Computed values

We ran DFT-PBEsol on cubic Ca1 H2 in Fm-3m and found that its mass per unit volume is 1.812 g/cc, its average nearest-neighbour interatomic distance is 2.322 Å, its cell length a is 5.363 Å and its mean distance between the hydrogen site and the 4 closest atoms is 2.322 Å. In the lab, Ca1 H2 (Pnma) shows a density of 1.9 g/cm³ (298 K).
When trigonal Al1 Ga1 P2 in P3m1 is calculated with DFT-PBEsol, the mass per unit volume is 3.246 g/cc, the average nearest-neighbour interatomic distance is 2.359 Å, the cell length a is 3.847 Å, the c-axis lattice parameter is 6.332 Å and the mean distance between the gallium site and the 4 closest atoms is 2.361 Å.
When tetragonal Co1 Si2 in I4/mmm is calculated with DFT-PBEsol, the mass per unit volume is 5.411 g/cc, the average nearest-neighbour interatomic distance is 2.325 Å, the cell length a is 3.175 Å, the c-axis lattice parameter is 7.010 Å and the d_min(Co–any atom) is 2.348 Å. Measurements on Co1 Si2 (cubic, Fm-3m) find a density of 4.95 g/cm³.
When orthorhombic Ag1 O4 Pt2 Sb1 in Immm is calculated with DFT-PBEsol, the mass per unit volume is 10.89 g/cc, the average nearest-neighbour interatomic distance is 2.015 Å, the cell length a is 3.698 Å, the cell length b is 4.377 Å, the c-axis lattice parameter is 12.89 Å and the mean distance between the antimony site and the 8 closest atoms is 2.394 Å.
We ran DFT-PBE on half-Heusler CePtBi and found that its mass per unit volume is 11.13 g/cc, its average nearest-neighbour interatomic distance is 2.976 Å, its cell length a is 6.874 Å and its mean distance between the platinum site and the 8 closest atoms is 2.976 Å.
We ran DFT (LDA) on rhombohedral In2 S1 Si1 in R3m and found that its mass per unit volume is 4.582 g/cc, its average nearest-neighbour interatomic distance is 2.548 Å, its cell length a is 4.256 Å, its c-axis lattice parameter is 20.09 Å and its mean distance between the silicon site and the 4 closest atoms is 2.517 Å.
We ran DFT-PBEsol on tetragonal Eu1 H2 in P42/mnm and found that its mass per unit volume is 5.296 g/cc, its average nearest-neighbour interatomic distance is 2.272 Å, its cell length a is 4.978 Å, its c-axis lattice parameter is 3.896 Å and its d_min(Eu–any atom) is 2.272 Å.
We ran DFT-PBEsol on rhombohedral Al1 H1 O2 in R3m and found that its mass per unit volume is 3.209 g/cc, its average nearest-neighbour interatomic distance is 1.361 Å, its cell length a is 2.858 Å, its c-axis lattice parameter is 13.16 Å and its mean distance between the aluminum site and the 6 closest atoms is 1.913 Å. Experiment gives Al1 H1 O2 (orthorhombic) a density of 3.44 g/cm³.
We ran PBE+D3(BJ) on trigonal Re2 S1 Se3 in P-3m1 and found that its mass per unit volume is 9.667 g/cc, its average nearest-neighbour interatomic distance is 2.482 Å, its cell length a is 3.166 Å, its c-axis lattice parameter is 25.38 Å and its mean distance between the rhenium site and the 6 closest atoms is 2.501 Å.
When cubic SrF2 in Fm-3m (+0.5% equibiaxial strain in (110)) is calculated with DFT-PBEsol, the mass per unit volume is 4.346 g/cc, the average nearest-neighbour interatomic distance is 2.493 Å, the shortest F–neighbor distance in the first coordination shell is 2.493 Å, the longest F bond length in the first coordination shell is 2.503 Å and the ε⊥ (normal to the (110) plane) is -0.425 %. Experimentally, unstrained SrF2 (fluorite, Fm-3m) has a density of 4.24 g/cm³.
When Ni2Cu3Al3 in P-6m2 is calculated with DFT-PBE, the mass per unit volume is 6.062 g/cc, the average nearest-neighbour interatomic distance is 2.399 Å, the cell length a is 4.045 Å, the c-axis lattice parameter is 7.519 Å and the mean distance between the nickel site and the 11 closest atoms is 2.542 Å.
We ran DFT-PBEsol on CuPt-ordered GaInSb2 and found that its mass per unit volume is 5.660 g/cc, its average nearest-neighbour interatomic distance is 2.690 Å, its cell length a is 4.458 Å, its c-axis lattice parameter is 21.89 Å and its mean distance between the indium site and the 4 closest atoms is 2.780 Å.